{"formula": "cotunnite HfO2", "sg": "Pnma", "case": "Li substituting for Hf, 1 in 8", "xc": "PBEsol", "total spin magnetic moment of the cell [Bohr magnetons]": 2.983, "largest on-site spin moment [Bohr magnetons]": 0.469}
{"formula": "L10 IrNb", "case": "substitutional Al impurity at the Nb site (Al_{Nb}), 12.5% Al", "xc": "r2SCAN", "DOS near EF (about ±0.4 eV) [states/eV per atom]": 0.511}
{"formula": "CrTi3CN3", "sg": "R3m, no. 160", "case": "neutral N vacancy (V_{N}) (site 2 of 3), 32-atom cell", "xc": "PBEsol+DMFT", "maximum long-time d-shell magnetic moment in the paramagnetic phase [Bohr magnetons]": 2.234, "largest instantaneous d-shell magnetic moment [Bohr magnetons]": 2.636}
{"formula": "Al4CuMo", "sg": "I4/mmm, no. 139", "case": "neutral Cu vacancy (V_{Cu}), 24-atom cell, from the pure elements", "xc": "r2SCAN", "E_form [eV]": 1.3}
{"formula": "HgZnLi2Fr2Se4", "sg": "C222, no. 21", "xc": "HSE06", "remark": "doubtful: it includes the strain energy of another functional's geometry", "energy relative to the composition-weighted average of FrLiHgSe2 and FrLiZnSe2 in their I-4m2 forms [meV/atom]": -5.218}
{"formula": "AlCuSeTe", "sg": "Cc, no. 9", "case": "(010) face, 12.2 Å film", "xc": "MACE-MPA-0+D3(BJ) (machine-learned potential)", "surface energy [J/m2]": 0.6}
{"formula": "CoCuSn2", "sg": "P-6m2", "case": "(11-20) surface, 6.0 Å film", "xc": "HSE12s", "remark": "doubtful: it includes the strain energy of another functional's geometry", "surface energy [J/m2]": 0.0}
{"formula": "MoScMgO4", "sg": "Imma, no. 74", "xc": "r2SCAN", "unit-cell parameter a [Å]": 5.626, "unit cell dimension b [Å]": 6.373, "cell parameter along the c axis [Å]": 8.892}